Computed values

* PtGe2/GaN(0001) interface: r²SCAN areal energy density of the interface 1.53 J/m2
* HgCdTe2(001) [zincblende (100)] on ZnSe2(100): r²SCAN+rVV10 with HSE06 band edges E_v(HgCdTe2) - E_v(ZnSe2) 0.16 eV, E_c(HgCdTe2) - E_c(ZnSe2) -1.06 eV
* Si0.0625Ge0.84375Sn0.09375–Zn0.5625Cd0.4375S0.6875Se0.3125 heterointerface (substrate: Ge(110)): HSE06 with spin–orbit coupling E_v(Si0.0625Ge0.84375Sn0.09375) - E_v(Zn0.5625Cd0.4375S0.6875Se0.3125) 1.946 eV, computed band gap of Si0.0625Ge0.84375Sn0.09375 0.433 eV, computed band gap of Zn0.5625Cd0.4375S0.6875Se0.3125 2.290 eV
* I4/mcm TlSe(100) on R3m InSe(0001): r²SCAN+rVV10 work of separation (WoS) 0.23 J/m2, shortest interatomic distance across the interface 3.46 Å, interfacial dipole energy 0.12 eV